Computed values

When MgV2Te4 [C2/m] is calculated with HSE06, the largest spin moment on one atom is 2.252 μB.

When the barium vanadium oxide Ba2V3O9 [P2_1] (+2.25% uniaxial deformation along [001]) is calculated with MS-PBEl, the largest spin moment on one atom is 0.988 μB.

We ran TPSS on CrGaV2O8 [C2/m] and found that its largest spin moment on one atom is 2.735 μB.

We ran HSE06 on the manganese molybdenum fluoride MnMoF6 [R-3] and found that its largest spin moment on one atom is 4.629 μB.